Compound	Space group	Functional	Result
AlIn₄Mg₁₅	No. 123	DFT-r2SCAN	shortest Mg–Al bond length 3.07 Å; NN Mg–Mg separation 3.07 Å; shortest Mg–In bond length 3.14 Å
Co₂Y₂La	No. 15	DFT-r2SCAN	Weiss constant θ 333 K
Zn₂CuFe	No. 123	DFT-r2SCAN	calculated band gap 0.00 eV
ZnSbF₅	No. 14	r²SCAN shifted to the HSE06 gap	refractive index along c* at a wavelength of 589 nm 1.64; refractive index at 589 nm for light polarized along b 1.68; refractive index n along [100] at λ = 589 nm 1.69